DFT results

We ran r²SCAN+rVV10 on N2H4 on rutile TiO2(110) with a chlorinated surface of 2.6 terminal and 2.6 bridging Cl per nm² (coverage 0.87 per nm², intact) (remark: not checked against measurements; depends on the slab's thickness) and found that its adsorption energy (negative if bound) is -2.27 eV.
We ran ωB97X-D3(BJ) on gaseous AlOF2⁺ (triplet, cation of: difluorooxoaluminium) and found that its ZPE correction is 0.175 eV.
We ran LAK + Boltzmann transport with a constant mean free path on YNi4Si in Cmmm, No. 65 (r2SCAN structure, axes c < a < b) (remark: the same calculation in r2SCAN missed its lab check) and found that its ordinary Hall coefficient R_0 at 295 K in a weak field parallel to a (negative for electron-like carriers) is 0.890 ×10⁻¹⁰ m³/C, its ordinary low-field Hall coefficient R_H for B ∥ b at 295 K (negative for electrons) is 0.379 ×10⁻¹⁰ m³/C, its weak-field ordinary Hall constant at 295 K for a c-axis field (positive if hole-like) is -0.526 ×10⁻¹⁰ m³/C and its 295 K ordinary Hall coeff. (low field, avg. over directions, − for electrons, + for holes) is 0.248 ×10⁻¹⁰ m³/C.
When the reaction [C6H6N]* + Ru(tmm)(CO)3 → [C6H6N]Ru(tmm)(CO)2* + CO (Ru(tmm)(CO)3 = tricarbonyl(trimethylenemethane)ruthenium) at a full inhibitor layer of aniline (bound by aniline + OH* → C6H6N* + H2O; 4.5 per nm²), less one molecule per cell, on a-Al2O3 (7.2 OH/nm²) (1.11 nm² cell) is calculated with optB88-vdW//r²SCAN+rVV10 (remark: not checked against measurements; one patch of a glass that a learned potential made; the slab has a lower form), the reaction energy to the adsorbed products, relative to the separated reactants is 0.73 eV and the ΔE, separated reactants → separated products is 0.91 eV.
We ran DFT-PBEsol on RuSi in Pm-3m, No. 221 (in tension along [111], other stresses relaxed) and found that its σ_true (tension, ε = 1%) is 2.09 GPa, its σ_true (tension, ε = 2.5%) is 5.31 GPa, its σ_true (tension, ε = 5%) is 10.0 GPa and its σ_true (tension, ε = 7.5%) is 13.9 GPa.
When the reaction Ge2H6 → Ge2H5* + H* (with the H going to the surface's N or O, opening one of the surface's Si-N bonds) on a-Si2N2O with mixed termination (1.7 NH2 + 3.4 OH + 3.4 NH per nm²) (1.18 nm² cell, gas at 10 Pa) is calculated with transition-state theory on r²SCAN+rVV10 (remark: this method missed its lab check on sticking probabilities; an unconfirmed saddle; its edge-sharing tetrahedra may be unusually reactive; one patch of a glass that a learned potential made; the product can fall back, so it assumes a further step that takes 1 s; the saddle may be that of another motion; the slab has a lower form; with estimated vibrations), the log10 of net reaction events per site per second at 150 °C, disregarding competing reactions is -15.4, the log10 of net reaction events per site per second at 250 °C, disregarding competing reactions is -14.2, the log10 of net reaction events per site per second at 350 °C, disregarding competing reactions is -14.0 and the log10 of net reaction events per site per second at 450 °C, disregarding competing reactions is -13.8.
We ran a collision-limit estimate on r²SCAN-D4//PBE0-D3(BJ) on the gas-phase reaction Si(OH)3 → Si(OH)2 + OH (remark: not checked against measurements) and found that its upper-limit estimate of log10(k_∞ / s⁻¹) at T = 200 °C is -21.6, its upper-limit estimate of log10(k_∞ / s⁻¹) at T = 300 °C is -14.9 and its upper-limit estimate of log10(k_∞ / s⁻¹) at T = 400 °C is -10.2.
When a Ga atom (bonded to 4 O; 3.88 Å from the defect) at interstitial H (charge -1; as a hydroxyl; nearest metals Zn at 2.3 Å, Zn at 2.4 Å, Ga at 2.4 Å, Zn at 2.7 Å and Zn at 2.9 Å) in amorphous In-Ga-Zn oxide (In:Ga:Zn = 1:3:6) is calculated with LAK on r²SCAN geometries (remark: such values missed their lab check; a learned potential made the glass; metals trap two of the electrons, and in HSE06 such forms are almost never as stable as charge +1), the gallium-71 quadrupolar coupling C_Q is -11.8 MHz.
We ran scalar-relativistic r²SCAN on an isolated pair of neutral Li and V atoms (lowest electronic state found, classical scattering by the repulsive part of the potential, by centre-of-mass energy) (remark: not checked against measurements) and found that its diffusion cross section at 100 eV is 1.56 Å², its diffusion cross section at 300 eV is 0.744 Å², its diffusion cross section at 1000 eV is 0.295 Å² and its diffusion cross section at 3000 eV is 0.106 Å².
We ran rev-vdW-DF2 on NH3 adsorbed on Mo(110) with a precoverage of 12.5 CO nm⁻² (1.12 nm² cell) and found that its d(N_ads–Mo_surf), shortest is 2.29 angstrom and its longest nitrogen-hydrogen bond length in the adsorbate is 1.03 angstrom.
We ran HSE06-D3(BJ)//r²SCAN+rVV10 on the reaction In* + F* + SiI4(g) → InI* + SiFI3(g) at a top In atom (originally bonded to 6 F) on (01-12) InF3 surface (1.17 nm² cell) (remark: not checked against measurements) and found that its ligand-uptake reaction energy is -1.19 eV.
We ran PBEsol ΔSCF on r²SCAN+rVV10 geometries on a Cl atom (in Cl3Ti; bonded to Ti) of reacted TiCl4 (split into Cl3Ti (on Co and Si) and Cl (on Co and Si)) on CoSi2(111) (bare, Si-Co-Si termination) (coverage 0.91 per nm²) (remark: its lab check passed, but had no case like this; other products may be lower) and found that its binding energy of the Cl 2p3/2 photoemission line (zero at the Fermi level, calibrated using one measured line) is 197.86 eV.
When the surface reaction Mo(NH2)(CO)3(ads) → Mo(NH2)(CO)2(ads) + CO(ads) on Mo/N-terminated β-Mo2N(001) is calculated with rev-vdW-DF2 (remark: this method puts whole depositions too far uphill; the surface itself rearranges), the reaction energy for separately adsorbed reactants and products is -0.76 eV.
We ran DFT-r2SCAN on an O atom (bonded to 2 In and 2 Zn; 3.32 Å from the defect) at an O vacancy holding one H (charge -1; as H on metal; the missing O was bonded to 2 In and 1 Ga; nearest metals Ga at 2.1 Å, Ga at 2.3 Å, In at 2.6 Å, In at 2.8 Å and In at 3.5 Å) in InGaZnO4 in the amorphous phase (remark: not checked against measurements; a learned potential made the glass; it may ionize in a larger cell; metals trap two of the electrons, and in HSE06 such forms are almost never as stable as charge +1; without the cell's charged background, about 0.2 eV higher per unit of positive charge; with the core hole its sign may differ) and found that its initial-state O 1s core-level shift (CLS) from the mean O binding energy in the defect-free film is 0.00 eV and its O 1s BE shift (initial state only, same atom, defective minus pristine) is -0.41 eV.
When a Zn atom (bonded to 5 O; to 4 O without the defect; 2.62 Å from the defect) at an O vacancy holding two H (charge +2; as one H on metal and a hydroxyl; the missing O was bonded to 2 Ga and 1 Zn; nearest metals Ga at 1.7 Å, Ga at 2.1 Å, Zn at 2.2 Å, Zn at 3.3 Å and Zn at 3.5 Å) in amorphous oxide of Ga and Zn in the atomic ratio 1:1 is calculated with DFT-r2SCAN (remark: such values missed their lab check; a learned potential made the glass), the ⁶⁷Zn C_Q is -38.2 MHz and the asymmetry parameter η of the electric field gradient tensor is 0.34.
When Na on Ga's site in wurtzite GaN in P63mc (charge -1, spin 1/2, about Cs symmetry, nucleus: Ga with 4 N at 1.93 to 1.95 Å, 1.95 Å from the atom with the most spin) is calculated with r²SCAN on HSE06 geometries, the C_Q(⁶⁹Ga) is 14.7 MHz and the integrated spin magnetization in the atom's Voronoi volume is -0.006 electrons.
When a Zn atom (bonded to 3 O; 2.81 Å from the defect) at an O vacancy (charge 0; the missing O was bonded to 1 Ga and 2 Zn; nearest metals Ga at 1.6 Å, Zn at 1.7 Å, Zn at 2.4 Å, Zn at 2.8 Å and Zn at 2.8 Å) in amorphous oxide of Ga and Zn in the atomic ratio 1:5 is calculated with DFT-r2SCAN (remark: such values missed their lab check; a learned potential made the glass), the ⁶⁷Zn C_Q is 48.9 MHz and the asymmetry parameter η of the electric field gradient tensor is 0.68.
When a pair made of a hydrogen interstitial defect and substitutional germanium on the silicon site (H_i–Ge_Si) in β-Si3N4 (charge 0, spin 1/2, about Cs symmetry, nucleus: H with 1 N at 1.00 Å, part of the defect, 2.36 Å from the atom with the most spin) is calculated with DD-PBE0 on HSE06 geometries (remark: this charge is never the stable one), the A_iso(¹H) is 0.23 MHz, the axial component b of the ¹H hyperfine tensor (with A∥ = a + 2b) is 1.58 MHz and the integrated spin magnetization in the atom's Voronoi volume is 0.001 electrons.
When the gas-phase abstraction AlH(CH3)2 + H → AlH(CH2)(CH3) + H2 is calculated with ωB97M-V//ωB97X-D3(BJ), the ΔH of reaction at 298 K is -20.7 kJ/mol, the Gibbs free energy change for the reaction at 100 °C and 1 bar is -25.9 kJ/mol, the Gibbs free energy change for the reaction at 200 °C and 1 bar is -27.9 kJ/mol, the Gibbs free energy change for the reaction at 300 °C and 1 bar is -30.1 kJ/mol and the Gibbs free energy change for the reaction at 400 °C and 1 bar is -32.3 kJ/mol.
We ran r²SCAN+rVV10 on the reaction C3H8(g) → CH(CH3)2* + H* (dissociative adsorption) at two neighbouring top atoms (bare Si and bare Si) on otherwise H-covered (0001) surface of 4H-SiC (0.98 nm² cell) and found that its zero-point energy correction to the activation energy from the adsorbed state is -0.18 eV.
We ran PBEsol on rescaled r²SCAN geometries on a free-standing 0.61 nm thick (110) film of NiAl in Pm-3m, No. 221 (3 atomic layers, with 8.6 Cl atoms/nm² adsorbed in an ordered layer on the top face) (remark: not checked against measurements; the adsorbed atoms are so close that they probably repel and overlap) and found that its E_ads per Cl atom (vs. ½ Cl2, negative = exothermic, ZPE excluded) is -1.77 eV.
When the gas-phase reaction S(NEt2)2 → S(NHEt)(NEt2) + C2H4 is calculated with r²SCAN-D4//PBE0-D3(BJ) (remark: not checked against measurements), the Δ‡H at 298 K (one step) is 259.9 kJ/mol.
We ran DFT-r2SCAN on antipolar orthorhombic (Pbca) HfO2 doped with 6.25 cat.% Al, charge-compensated by oxygen vacancies on 1.56% of the O sites (clamped to the polar phase's (111) plane at 0% biaxial strain, in its own lowest orientation, one quasi-random Hf30Al2O63 cell) (remark: not checked against measurements) and found that its energy above the polar Pca2_1 film is 2.5 meV per formula unit.
We ran rev-vdW-DF2 on CH2CHCH adsorbed on Al/Co-terminated CoAl(110) and found that its net Bader charge of the adsorbate is -0.87 e, its ΔΦ (after minus before adsorption) at one adsorbate per 0.91 nm² is -0.48 eV and its top harmonic vibrational frequency of the adsorbed species is 3070 cm⁻¹.